[r²SCAN] La2Pd15Au2 in R-3m, No. 166: states at the Fermi level per eV per atom of its element (La 5d) = 0.25, states at the Fermi level per eV per atom of its element (La 4f) = 0.025, states at the Fermi level per eV per atom of its element (Pd 4d) = 1.12, states at the Fermi level per eV per atom of its element (Au 5d) = 0.14
[r²SCAN] La2AgSn3 in Fmmm, No. 69: states at the Fermi level per eV per atom of its element (La 5d) = 0.65, states at the Fermi level per eV per atom of its element (La 4f) = 0.066, states at the Fermi level per eV per atom of its element (Ag 4d) = 0.039, states at the Fermi level per eV per atom of its element (Sn 5s) = 0.026, states at the Fermi level per eV per atom of its element (Sn 5p) = 0.14
[r²SCAN] Sc6Sb5As in C2/m, No. 12: states at the Fermi level per eV per atom of its element (Sc 3d) = 0.19, states at the Fermi level per eV per atom of its element (Sb 5s) = 0.001, states at the Fermi level per eV per atom of its element (Sb 5p) = 0.088, states at the Fermi level per eV per atom of its element (As 4s) = 0.001, states at the Fermi level per eV per atom of its element (As 4p) = 0.051
[r²SCAN] In7Sn4Bi in C2/m: states at the Fermi level per eV per atom of its element (In 5s) = 0.079, states at the Fermi level per eV per atom of its element (In 5p) = 0.33, states at the Fermi level per eV per atom of its element (Sn 5s) = 0.057, states at the Fermi level per eV per atom of its element (Sn 5p) = 0.45, states at the Fermi level per eV per atom of its element (Bi 6s) = 0.038, states at the Fermi level per eV per atom of its element (Bi 6p) = 0.44
[r²SCAN] Sc6ZnGa5 in Cmmm: states at the Fermi level per eV per atom of its element (Sc 3d) = 0.63, states at the Fermi level per eV per atom of its element (Zn 3d) = 0.010, states at the Fermi level per eV per atom of its element (Ga 4s) = 0.024, states at the Fermi level per eV per atom of its element (Ga 4p) = 0.11
[r2SCAN+rVV10] Sr11P10 in I4/mmm, No. 139: states at the Fermi level per eV per atom of its element (Sr 4d) = 0.13, states at the Fermi level per eV per atom of its element (P 3p) = 0.43
[r2SCAN+rVV10] Sr3Ca2LaTe6 in C2/m, No. 12: states at the Fermi level per eV per atom of its element (Sr 4d) = 0.28, states at the Fermi level per eV per atom of its element (Ca 3d) = 0.17, states at the Fermi level per eV per atom of its element (La 5d) = 1.16, states at the Fermi level per eV per atom of its element (La 4f) = 0.12, states at the Fermi level per eV per atom of its element (Te 5s) = 0.001, states at the Fermi level per eV per atom of its element (Te 5p) = 0.030
[r²SCAN] Hf3Rh4Zn in P4/mmm, No. 123: states at the Fermi level per eV per atom of its element (Hf 5d) = 0.56, states at the Fermi level per eV per atom of its element (Rh 4d) = 0.55, states at the Fermi level per eV per atom of its element (Zn 3d) = 0.006